Computed values

| compound | case | functional | remark | result |
|---|---|---|---|---|
| non-crystalline SiCN hydrogenated to 21 at.% H (cell formula Si46N32C26H28) | reaction Si-H + NH3 → Si-NH2 + H2 of one molecule with one Si-H bond, at one 1.49 Å bond picked for a low transition state, with the attacked Si bonded to 1 H and 3 C, and the leaving H to 1 Si, before the molecule comes | r2SCAN+rVV10 | the glass is a bond-switching model | attacked-Si Bader charge 2.72 e; atoms-in-molecules (AIM) net charge of the leaving hydrogen -0.67 e |
| transition state of the gas-phase reaction HfCp2Cl2 + Si(OH)(NH2)3 → Hf(OSi(NH2)3)Cp2Cl + HCl | singlet path; second reactant: a molecular model of a silanol on nitride; surface modeled: silicon nitride | ωB97X-D3(BJ) | - | modulus of the imaginary frequency ω‡ 79 cm⁻¹; Hirshfeld fragment charge (first reactant) -0.06 e |
| gaseous TaCl3(OiPr) | name: trichloro(isopropoxo)tantalum | ωB97M-V//ωB97X-D3(BJ) | spin-contaminated | Ta 5d contribution to the orbital occupied by the extra electron at the optimized anion geometry 71 %; Ta 6s contribution to the orbital occupied by the extra electron at the optimized anion geometry 26 %; root-mean-square (RMS) radius of the orbital occupied by the extra electron in the geometry-optimized anion 1.6 Å |
| dried amorphous SiO2 substrate with exposed, strained silicon sites and 1.4 × 10¹⁴ free OH groups per cm² | C atom (bonded to 3 H and N; C-N 1.50 Å) of intact adsorbed Hf(NEtMe)4, surface concentration Γ = 0.69 nm⁻² | r2SCAN+rVV10 | one small patch, and a learned potential made the glass; the surface is metastable, as it has a lower form; at best metastable, as a reacted form is lower | d(C–H) 1.09 Å; perpendicular height above the outermost heavy atom of the adsorbate-free substrate 1.1 Å |